Simulation summary

Crystal & Symmetry & Method & Remark & E$_f$ [eV/atom] \\
\hline
AlGa$_3$As$_4$ & Cc & LDA & - & -0.3 \\
Ta$_3$NbO$_{10}$ & Pm & RPBE & doubtful: it includes the strain energy of another functional's geometry & -2.7 \\
Ir$_2$CoNi$_5$Si$_8$ & Pm & PBE & - & -0.6 \\
RbAgCl$_2$ & P-3m1 & PW91 & - & -1.3 \\
CoRuNi$_2$Ge$_4$ & Pm & PET-OMat-S (machine-learned potential) & - & -0.3 \\
ZrGe$_2$SiO$_8$ & Cmm2 & PBEsol & - & -2.3 \\
La$_4$S$_5$O & Cm & r2SCAN & doubtful: it includes the strain energy of another functional's geometry & -2.7 \\
VMn$_2$Rh$_3$Ge$_3$ & Ima2 & PBE & - & -0.3 \\